Compound	Case	Theory	Remark	s-projected atomic spin population (PAW sphere) [electrons]	Atomic p spin population (PAW sphere) [electrons]	d-projected spin population within the atomic PAW sphere [electrons]
amorphous InGaZnO4 of low density (5.53 g/cm³)	In atom (neighbours O at 2.10, 2.11, 2.12, 2.14 and 2.23 Å; nearest metal Ga at 2.94 Å; 2.54 Å from the defect) at an O vacancy (charge +1; the missing O was bonded to 2 In, 1 Ga and 1 Zn; nearest metals Ga at 1.7 Å, Zn at 2.0 Å, In at 2.5 Å, In at 2.9 Å and Ga at 3.2 Å)	HSE06 on r2SCAN geometries	a learned potential made the glass; this form is never the stable one in HSE06	0.004	0.003	0.004